Compound & Case & Functional & Remark & Result \\
\hline
gas-phase reaction Ru(EtCp)Et(CO)2 + NH3 → Ru(EtCp)(NH2)(CO)2 + C2H6 & - & r2SCAN-D4//PBE0-D3(BJ) & not checked against measurements & enthalpy change of the reaction at 298 K 8.0 kJ mol⁻¹ \\
Ti(CH3)Cl adsorbed on Al-terminated γ-TiAl(110) & - & RPBE//rev-vdW-DF2 & the same calculation in rev-vdW-DF2 missed its lab check; may include the slab's own magnetism & ΔE$_{form}$ (ref. Ti(s), CH$_4$(g), HCl(g), H$_2$(g)) -1.27 eV \\
NH2 adsorbed on Ru(0001) precovered with 1.3 dmpd per nm² & 1.59 nm² cell, dmpd: 2,4-dimethylpentadienyl & optB88-vdW//rev-vdW-DF2 & the same calculation in rev-vdW-DF2 missed its lab check on clean surfaces; the clean surface's cell may differ in width & change in adsorption energy relative to the clean surface (positive = weaker binding) 0.13 eV \\
amorphous InGaZnO$_4$ cooled from the melt at 270 K/ps & In atom (bonded to 4 O at 2.03 to 2.12 Å), pristine structure from quench run 7 & r2SCAN & such values missed their lab check, which had only other elements; a learned potential made the glass & QCC C_Q for In-115 189 MHz; quadrupole asymmetry parameter η 0.26 \\
the reaction (Cp)* → CHCHCHCHCH* on Si-terminated C49-TiSi2(021) (axes a < c < b) & - & RPBE//rev-vdW-DF2 & not checked against measurements & reaction energy at infinite separation of the adsorbed species 0.16 eV \\
Σ9 (552)/(-1-12)[1-10] asymmetric tilt grain boundary in CsCl-type NiAl & - & LAK + Landauer transport & the same calculation in r2SCAN missed its lab check on pure metals' clean boundaries; may depend on the cell's size & RA product 0.939 fΩ m²; mean electron reflectance with the (552) grain as the incident side 49.8 %; mean electron reflectance with the ($\bar{1}$$\bar{1}$2) grain as the incident side 49.4 %; G/A (Landauer) 0.5280 ×10¹⁵ S/m² \\
[Al(SO$_3$)(H$_2$O)$_5$]+ (solvent: water) & octahedral, singlet, ligand bound by 1 O; ligand, in any protonation state: sulfite & B3LYP-D4/C-PCM with 12 explicit outer waters & - & mean aluminum–ligand oxygen bond length 1.891 Å; average Al–O distance to the coordinated water molecules 1.919 Å; hydrogen-bond number N$_{HB}$ (donor: solute, acceptor: outer waters) 8; H-bond count with outer waters (solute as acceptor) 5 \\
rearranged fluorinated β-Ga$_2$O$_3$(010) surface (terminal and bridging F) at an adsorbed HF coverage of 4.4 nm⁻² & A = 1.37 nm² per surface cell & r2SCAN+rVV10 & a rebuilt layer, which a real surface needn't reach & VBM of the upper half of the slab vs. vacuum -8.21 eV; conduction band minimum of the slab's upper half relative to vacuum -4.81 eV \\
Ca-Zr co-doped wurtzite Al$_{0.75}$Sc$_{0.25}$N with 2.08% Ca and 2.08% Zr on the cation sites & zero stress, single Al$_{34}$Sc$_{12}$ZrCaN$_{48}$ SQS, homogeneous polarization switching via the nonpolar h-BN-like phase & HSE06 on r2SCAN+rVV10 geometries & not checked against measurements & switching barrier E$_b$ 114.7 meV per formula unit \\
V_O near an interface of HfO$_2$/SiO$_2$/Si(001) & 0.3 Å into the Si from interface 1, the upper (001) face of Si against SiO2, total charge 0, reaction: among the atoms of Si-Si + HCl, a step that breaks Si-Si, Hf-Cl and O-H and forms Si-H, Si-Cl and Si-H & HSE06 & one path at one site in one model; an end point may not be fully relaxed; the path dips below its end; not checked against measurements & energy of reaction (final minus initial state) 1.12 eV \\
the gas-phase abstraction Pt(CH3)2(cod) + OH → Pt(CH2)(CH3)(cod) + H2O & cod: 1,5-cyclooctadiene & collision theory for hard spheres 5 Å across & not checked against measurements; no saddle was found, and the real rate may be far lower & upper-bound log₁₀[k$_∞$(100 °C)/(cm³ molec⁻¹ s⁻¹)] -9.3; upper-bound log₁₀[k$_∞$(200 °C)/(cm³ molec⁻¹ s⁻¹)] -9.2; upper-bound log₁₀[k$_∞$(300 °C)/(cm³ molec⁻¹ s⁻¹)] -9.2; upper-bound log₁₀[k$_∞$(400 °C)/(cm³ molec⁻¹ s⁻¹)] -9.1 \\
unsupported 8-cation-layer Hf$_{0.5}$Zr$_{0.5}$O$_2$ ($\bar{1}$01) slab cleaved from the monoclinic P21/c phase & Hf/Zr in alternate layers, double-sided adsorption, 1 H$_2$O per side, cell area 35 Å² & PBEsol on r2SCAN+rVV10 geometries & not checked against measurements; sensitive to the arrangement of H & absolute vacuum-level difference between the two surfaces 0.00 eV \\
reaction Rh(Me-amd)(CO)2(g) → Rh(s) + CH3NC(CH3)NCH2(g) + 2 CO(g) + 1/2 H2(g) & Me-amd: N,N'-dimethylacetamidinate & optB88-vdW//rev-vdW-DF2 & this method missed its lab check, putting depositions too far uphill & ΔE$_{elec}$ of reaction 2.44 eV; ΔG$_{rxn}$ (200 °C, each gas at 1 bar) 0.52 eV; ΔG$_{rxn}$ (300 °C, each gas at 1 bar) 0.17 eV; ΔG$_{rxn}$ (400 °C, each gas at 1 bar) -0.17 eV \\
OH-terminated amorphous Ta$_2$O$_5$ (4.7 OH nm⁻²) & reaction O-H* + Ru(EtCp)2 → O-Ru(EtCp)* + EtCpH (Ru(EtCp)2 = bis(ethylcyclopentadienyl)ruthenium) at a full inhibitor layer of bis(dimethylamino)dimethylsilane (bound by SiMe2(NMe2)2 + H* → SiC4H12N* + C2H7N; 3.1 per nm²), less one molecule per cell,, slab cell with a surface area of 1.27 nm² & HSE06-D3(BJ)//r2SCAN+rVV10 & not checked against measurements; one patch of a glass that a learned potential made; the slab has a lower form & reaction energy to the adsorbed products, relative to the separated reactants 0.89 eV; overall reaction energy, separated reactants to separated products 2.00 eV \\
a free-standing (100) film of 6 cation layers cut from brookite (Pbca) TiO2 & indexed on a 9.2 × 5.4 × 5.1 Å cell, with 1 × (O replaced by 2 Cl) on each face per 28 Å² cell & r2SCAN on r2SCAN+rVV10 geometries & not checked against measurements; these methods wrongly put other TiO2 phases below rutile & energy relative to the bulk rutile (P42/mnm) phase and free HCl and H2O at 0 K 200.7 meV per cation; ΔE$_{bulk}$ of the parent crystal vs. rutile (P42/mnm) -28.7 meV per cation \\
COH* dissociation to OH* + C* on δ-Ni$_2$Si(100) (Ni termination, b < a < c setting) & - & r2SCAN+rVV10//rev-vdW-DF2 & not checked against measurements & reaction energy at infinite separation of the adsorbed species -0.58 eV \\